{"compound": "diamond cubic Si", "system": "Au_Si–C_Si pair, charge +1, Cs but nearly C3v symmetry, local vibrational mode: the 2nd highest of 2", "method": "r2SCAN", "¹²C→¹³C isotope shift of the harmonic frequency for the defect's C atom [cm⁻¹]": -18.8}
{"compound": "4H-SiC", "space_group": "P63mc", "system": "interstitial C next to interstitial O, 4H polytype, charge +1, Cs symmetry, local vibrational mode: the 4th highest of 4, in a phonon gap", "method": "r2SCAN", "remark": "its lab check passed, but had no case like this", "harmonic ¹⁶O → ¹⁸O isotope shift for the defect O atom [cm⁻¹]": -9.7, "change in harmonic wavenumber when one silicon-28 atom 1.72 Å from the defect's carbon is replaced by silicon-30 [cm⁻¹]": -4.5}